Simulation summary

[a collision-limit estimate on ωB97M-V//PBE0-D3(BJ) with Lindemann falloff] gas-phase reaction Ti(CH3)Cl3 → TiCl3 + CH3 (remark: not checked against measurements): upper bound on the rate constant as log10(k/s⁻¹), 300 °C, 100 Pa N₂ = -1.9
[RPBE on r²SCAN geometries] Al₃Sc (Pm3̄m), superlattice intrinsic stacking fault on the (111) plane, displacement vector 1/3[1̄1̄2], under 2% biaxial compression in the fault plane (remark: the same calculation in r2SCAN missed its lab check): fault energy per unit area = 247 mJ/m²
[LAK on r²SCAN geometries] amorphous In-Ga oxide (In:Ga = 2:1), In atom (bonded to 6 O; 3.88 Å from the defect) at an O vacancy holding one H (charge +1; as H on metal; the missing O was bonded to 2 In and 1 Ga; nearest metals In at 2.0 Å, In at 2.1 Å, Ga at 2.8 Å, In at 3.1 Å and Ga at 3.2 Å) (remark: such values missed their lab check, which had only other elements; a learned potential made the glass; includes a lasting rearrangement of the glass): ¹¹⁵In quadrupolar coupling constant C_Q = -367 MHz
[HSE06-D3(BJ)//r²SCAN+rVV10] fluorinated α-Al₂O₃(0001) with 15.3 F/nm², reaction Al* + F* + CH3OH(g) → Al(OCH3)* + HF(g) at a top Al atom (originally bonded to 3 O and 3 F), cell area 1.37 nm² (remark: not checked against measurements): reaction energy of the ligand's uptake = 0.08 eV
[DFT-PBEsol] monoclinic HfO2 (P21/c), Al migration by the interstitial mechanism, path: the lowest for long-range travel within one plane, charge +3 (remark: not checked against measurements): lowest principal component of the activation elastic dipole tensor, transition state minus the orientation average of the ground state (positive if the crystal expands) = -12.0 eV, intermediate principal value of the saddle-point elastic dipole tensor relative to the orientation-averaged ground state (positive = expansive) = 10.8 eV, largest eigenvalue of ΔPij = Pij(saddle) − ⟨Pij(ground state)⟩ averaged over orientations (positive for lattice expansion) = 17.6 eV
[PBE0-D3(BJ)/SMD//B3LYP-D4] H₃PO₄-assisted hydrolysis of the Si–O bond in the SiO₂ cluster model SiF₃-OSiH₃ in aqueous solution, plus 3 explicit H2O, etchant conc. 1 M, proceeding associatively (remark: this method missed its lab check): maximum Gibbs energy rise from the reactants or any minimum to a later transition state at 25 °C = 47.7 kJ/mol, log10 of the Eyring rate constant per bond (s⁻¹) at 25 °C and 1 M etchant = 4.4
[DFT-HSE06] missing O atom near the interface of amorphous HfO₂ with amorphous In₃GaZn₂O₈, 5.1 Å into the amorphous HfO2 from interface 1, total charge +2, reaction: H in the O vacancy + H on a nearby anion → the vacancy + H2 (remark: one path at one site in one model; the reactants have a lower arrangement; not checked against measurements): forward reaction barrier = 0.56 eV, energy of reaction (final minus initial state) = 0.02 eV
[r²SCAN+rVV10] a-WO₃ with 4.1 OH/nm² (W native oxide model), reaction C4H9S* + H2O → BuSH + OH* at a full inhibitor layer of butanethiol (bound by BuSH + OH* → C4H9S* + H2O; 4.1 per nm²), supercell area of 1.46 nm² (remark: this method missed its lab check on layers' densities and losses; an approximate top, which may be no true saddle; one patch of a glass that a learned potential made): activation barrier from the adsorbed state = 1.46 eV, apparent activation energy relative to the separated reactants = 0.94 eV
[ωB97M-V//ωB97X-D3(BJ)] gas-phase dissociation Hf(NMe2)3(OH) → Hf(NMe2)3 + OH (remark: not checked against measurements): bond dissociation energy at 0 K = 5.84 eV
[ωB97M-V/C-PCM//B3LYP-D4] aqueous Y-O scission with F⁻ as the etching species (YF₂(H₂O)-OY(OH)₂(H₂O) cluster for Y₂O₃), 1 M etchant, 3 more waters treated explicitly, bond from the metal to the incoming group forms first (remark: this method missed its lab check; includes the metal's uptake of water; the metal may hold too few waters; forms with a further bridge, which can be much lower, were left out): ΔG of the product complex vs. separated reactants (25 °C) = -119.4 kJ/mol
[r²SCAN + Boltzmann transport with a constant relaxation time] ZrAu₃ (Pmmn), r²SCAN geometry, a < c < b setting (remark: this method missed its lab check on Hall coefficients for a constant mean free path; the mean Hall coefficient's sign depends on the scattering that is assumed; so anisotropic that a polycrystal's value can lie far from the mean): ordinary RH at 295 K (H ∥ a, low-field limit, negative if electron-like) = -3.12 ×10⁻¹⁰ m³/C, ordinary Hall effect (OHE) coefficient in a weak b-axis magnetic field at 295 K (negative for electrons) = -1.19 ×10⁻¹⁰ m³/C, RH (ordinary, B → 0, B ∥ c, T = 295 K, negative if electron-like) = -1.33 ×10⁻¹⁰ m³/C, direction-averaged initial slope dρ_H/dB of the ordinary Hall resistivity at 295 K (negative if electron-like) = -1.88 ×10⁻¹⁰ m³/C
[DFT-r2SCAN] substitutional F at the O site in a-InGaZnO with In:Ga:Zn = 3:1:1, in place of an O atom that had three In neighbors at 2.06, 2.06 and 2.17 Å, Fermi level at the bottom of the conduction band, with 1/2 F₂ and 1/2 O₂ as references (remark: a learned potential made the glass; not checked against measurements; one site in one model): E_form, charge state +1 = -1.34 eV
[B3LYP-D4/C-PCM with no outer waters] [Au(C₂H₃N₃)(H₂O)₃]³⁺ dissolved in water, square planar, singlet, ligand bound by 1 ring N, protonated at ring N; ligand, in any protonation state: 1,2,4-triazole: maximum harmonic vibrational wavenumber = 3693 cm-1
[rev-vdW-DF2] SiHCH₃ adsorbed on the silicon-terminated (021) face of the C49 polymorph of TiSi₂ (a axis shortest, b axis longest): shortest bond between an Si atom of the adsorbate and an Si atom of the surface = 2.28 Å, shortest Si–Ti bond length between adsorbate and surface = 2.74 Å, shortest H–Ti bond length between adsorbate and surface = 1.91 Å, internal C-H bond length of the adsorbate = 1.10 Å, internal C-Si bond length of the adsorbate = 1.88 Å, internal Si-H bond length of the adsorbate = 1.63 Å
[DFT-r2SCAN] amorphous InGaZnO4 (cooled at 270 K/ps), O atom (bonded to 2 Ga and 1 Zn; 2.67 Å from the defect) at an O vacancy holding one H (charge -1; as H on metal; the missing O was bonded to 1 In, 1 Ga and 2 Zn; nearest metals Ga at 1.9 Å, In at 2.2 Å, Zn at 2.2 Å, Zn at 2.7 Å and Zn at 3.6 Å) (remark: not checked against measurements; a learned potential made the glass; it may ionize in a larger cell; metals trap two of the electrons, and in HSE06 such forms are almost never as stable as charge +1; without the cell's charged background, about 0.2 eV higher per unit of positive charge; with the core hole its sign may differ): ΔEB(O 1s, initial state) with respect to the pristine-film O average = -0.43 eV, initial-state oxygen 1s core-electron binding energy minus that of the same atom without the defect = 0.06 eV
[transition-state theory on optB88-vdW//r²SCAN+rVV10] non-crystalline RuO₂ skin on Ru(0001) carrying 3.8 OH groups per nm² (native oxide of ruthenium, modelled), reaction RuO4 → RuO3* + O*, in-plane cell area 1.57 nm², pressure of the gas 10 Pa (remark: r2SCAN+rVV10 missed its lab check on sticking probabilities; a structure isn't fully relaxed; includes a rearrangement of the surface; its electronic state is in doubt; one patch of a glass that a learned potential made; the product can fall back, so it assumes a further step that takes 1 s; with estimated vibrations): log10 of the net rate per site in s⁻¹ at 150 °C, ignoring competing reactions = -4.9, log10 of the net rate per site in s⁻¹ at 250 °C, ignoring competing reactions = -4.1, log10 of the net rate per site in s⁻¹ at 350 °C, ignoring competing reactions = -3.7, log10 of the net rate per site in s⁻¹ at 450 °C, ignoring competing reactions = -4.9
[PBEsol ΔSCF on r²SCAN geometries] TiN(001)/amorphous HfO₂/TiN(001) with an excess of 5.2 O atoms nm⁻², N atom (bonded to 1 C at 1.37 Å, 2 Ti at 2.00 to 2.14 Å and 1 Hf at 2.44 Å; bonded to the added C; 1.2 Å outside the electrode's outer plane) at C on O's site (in the electrode's outer plane) in a stack (remark: atoms' shifts narrowly missed their lab check; one small model of the interface; the stack has a lower, rebuilt form; includes a wider rearrangement of the stack; atoms move off their sites): N 1s core-level binding energy referenced to EF and calibrated against one experimental peak = 397.08 eV, N 1s core-level shift (CLS) referenced to the mean binding energy within the electrode in the absence of the defect = -0.42 eV, initial-state term of the N 1s XPS chemical shift, measured from the mean peak position within the electrode of the model without the defect = -0.42 eV, screening contribution to the N 1s binding-energy shift, referenced to the average inside the electrode of the defect-free stack = 0.00 eV
[PBEsol on r²SCAN geometries] metal-insulator-metal stack (amorphous ZrO₂, TiN(001) electrodes), model's 40 O atoms bonded to three Zr in the amorphous ZrO2 in a stack (remark: atoms' shifts narrowly missed their lab check; one small model of the interface; the stack has a lower, rebuilt form; the shift's zero is unsure by a few tenths of an eV): average initial-state O 1s binding energy minus the mean value in the amorphous ZrO₂ layer 3–5.5 Å from the metal = -0.02 eV, min. initial-state O 1s BE shift vs. the mean BE in a-ZrO₂, 3–5.5 Å from the metal = -0.33 eV, highest initial-state O 1s chemical shift referenced to the mean peak position in amorphous ZrO₂ between 3 and 5.5 Å from the metal = 0.25 eV
[transition-state theory on HSE06-D3(BJ)//r²SCAN+rVV10] amorphous Ta₂O₅ with 4.7×10¹⁴ OH/cm², bis(ethylcyclopentadienyl)ruthenium adsorbed on a full inhibitor layer of ethanol (bound by EtOH + OH* → C2H5O* + H2O; 4.7 per nm²), less one molecule per cell,, in-plane cell area 1.27 nm², pressure of the gas 10 Pa (remark: not checked against measurements; one patch of a glass that a learned potential made; the slab has a lower form; with estimated vibrations): log10 of the equilibrium site occupancy (fraction of sites) by the intact molecule at 250 °C, neglecting reactions = -6.2
[DFT-r2SCAN] zinc-blende GaAs (F-43m), Sn on Ga's site next to interstitial H, charge 0, C3v symmetry, local vibrational mode: the 2nd highest of 2, a bend or wag of H across its bond to Sn, 2-fold degenerate: harmonic vibrational frequency = 730 cm-1, harmonic vibrational frequency (64-site supercell, single k-point) = 748 cm-1, ω_harm (defect H → D) = 519 cm-1
[r²SCAN+rVV10] bare Mo(110), surface Mo atom (bonded to 10 Mo, and to N and Ti of the adsorbate; 0.2 Å above the adsorbate-free surface's top heavy atom) beside intact adsorbed Ti(NMe2)4, coverage 0.89 per nm²: minimum bond distance r_min(Mo–Mo) = 2.68 Å, longest Mo–Mo bond = 3.20 Å, Mo–N(ads) bond length = 2.23 Å, Mo–Ti(ads) bond length = 2.85 Å
[RPBE//r²SCAN+rVV10] otherwise unpassivated Si(001)-(2×1), reaction Br* + H* → HBr(g) (recombinative desorption) at facing atoms of two dimer rows (Ge-Br and Ge-H), surface supercell of 2.36 nm² (remark: r2SCAN+rVV10 missed its lab check on barriers; a bare dimer is flat rather than buckled in some state; a state with two lone dangling bonds may have a lower, spin-polarized form; no saddle was found): Ea = 1.11 eV
[a mean-field microkinetic model on RPBE//rev-vdW-DF2 (worse than guessing on published processes)] thermal ALD of Ni2Si on Ni-terminated δ-Ni2Si(100) (axes b < a < c) from Ni(Me-amd)2, then SiH3N(CH3)2, doses: 10 Pa for 2 s then 100 Pa for 10 s, with 5 s purges, Me-amd: N,N'-dimethylacetamidinate (remark: this model missed its lab check; growth from the precursor alone may be false; the precursor already loosens a ligand as it lands; the model has no sink for the precursor's carbon, so any that stays limits growth; saturation is unsure, as dense layers rebuild the surface; unlimited, CVD-like growth from an endless supply of gas): net Ni atom uptake per ALD cycle at 300 °C = 140000 atoms/nm², net Si atom uptake per ALD cycle at 300 °C = 53000 atoms/nm², net Ni atom uptake per ALD cycle at 400 °C = 130000 atoms/nm², net Si atom uptake per ALD cycle at 400 °C = 86000 atoms/nm²
[DFT-PBEsol] W 2-mer on clean Si(100) reconstructed p(2×2) with buckled dimers, no chemical reaction with the support (remark: the same calculation in r2SCAN+rVV10 missed its lab check; may include a change of the surface itself; an atom lies within the surface; rests on an intact structure that is metastable against reacting with the surface): energy of the heaped or upright form less the flat-lying form = 1.36 eV
[PBEsol + transition-state theory with r²SCAN vibrations] Ti₅Si₃ (P6₃/mcm), native Si interstitial (Siᵢ) (remark: the same calculation in r2SCAN missed its lab check on diffusion in compounds; a lower path may exist): log₁₀(Dd / cm² s⁻¹) of the defect itself at 300 °C, perpendicular to the c axis = -38.9
[DFT-r2SCAN] beta-Si3N4 (P63/m), B on Si's site next to a vacancy of N, in its lowest form at each charge (remark: not checked against measurements): defect relaxation volume in charge state +2 at EF = E_VBM = -0.1 Å^3, relaxation volume in charge state +2 with the Fermi level at the conduction band minimum = 4.5 Å^3, strain derivative of the defect formation energy, dE_f/dε, for biaxial tension in the (001) plane, q = +2, EF at the VBM = -190 meV/%, strain derivative of the defect formation energy for uniaxial stress along [100] (tensile strain positive), charge state +2, EF at the VBM, minimum over defect orientations = -90 meV/%, max. dE_f/dε over orientations (uniaxial stress ∥ [100], tensile ε > 0, q = +2, EF = E_VBM) = -4 meV/%
[ωB97M-V//ωB97X-D3(BJ)] gaseous BCl2BCl (remark: not checked against measurements; a ground state's spin is unsure): adiabatic electron affinity (EA_a) = 1.49 eV
[r²SCAN+rVV10] bare Ru(0001), band of the skeletal bend at C bonded to two C and N (mixed with the skeletal bend at CH bonded to two C and Ru; the 2nd highest in wavenumber of 3 such; one mode per cell) at the reacting site after the step aniline → NHPh* + H* (aniline dissociates at a bond to H), 1.0 nm² cell (remark: such values missed their lab check in r2SCAN+rVV10; the product may have lower forms): harmonic frequency = 509 cm-1, ω_harm (D in place of H) = 492 cm-1
[ωB97M-V/SMD//B3LYP-D4 with no outer waters] the aqueous conversion of [NiF2(H2O)4] (octahedral, triplet) to [NiF2(H2O)3] (square pyramidal, triplet), balanced by liquid water (remark: not checked against measurements): standard-state Gibbs free energy change (25 °C) = 13.8 kJ/mol
[PBEsol on r²SCAN geometries] extra aluminum atom in fluorosilicate glass (SiOF) with F content of 7%, charge q = +3, EF − E_VBM = Eg/2, mean of the per-cell minimum-energy sites (remark: not checked against measurements; the glass is a bond-switching model): dissolution energy relative to bulk Al = 4.27 eV, solution energy with a gas-phase Al atom as reference = 0.46 eV
[r²SCAN + Landauer transport] Mn at the Σ5 [001] symmetric tilt grain boundary with (210) boundary plane in fcc Rh, substitutional at Rh site, 1.24 solute atoms/nm² (remark: this method missed its lab check on pure metals' clean boundaries; what a magnetic solute adds depends strongly on the functional; may not be converged): AR_↑ = 0.704 fΩ m², specific resistance for spin-down electrons = 0.737 fΩ m²
[rev-vdW-DF2] ZrSi₂(131) surface (Cmcm), outer planes as cut: Si2/ZrSi/Si/Zr at depths of 0.0/0.2/2.1/2.2 Å, axes: 3.7 × 14.8 × 3.7 Å (remark: not checked against measurements): work function = 4.34 eV; vs experimental value: ZrSi2 (Cmcm): work function = 3.95 eV